Simulation summary

## GaIn7S2Se6 [No. 6], P dopant on a S site (PS) (site 2 of 2), 1/4 substitution
rVV10 results
energy of substitution: 1.8 eV